Simulation summary

According to PBEsol, ScPb2TaO6 in Pmm2 (+2% biaxial strain in the (001) plane, other dimensions held) (remark: doubtful) has a directionally averaged hole effective mass (harmonic mean) of 0.787 m_0.
At the GLLB-SC level, Al2Se3 in R3 (+2.25% biaxial strain in the (0001) plane) shows a directionally averaged hole effective mass (harmonic mean) of 1.609 m_0.
At the PW91+U level, monoclinic ZrO2 in P21/c (remark: doubtful) shows a directionally averaged hole effective mass (harmonic mean) of 2.507 m_0.
At the WC level, orthorhombic Mg3PAs in Pmm2 shows a directionally averaged hole effective mass (harmonic mean) of 0.552 m_0.